Crystal & Symmetry & Case & Method & Remark & Effective E_f of the defect in stoichiometric material at low T [eV] \\
\hline
RuSi & Pm-3m & Si on Ru's site & r2SCAN + dilute-defect thermodynamics & not checked against measurements & 2.86 \\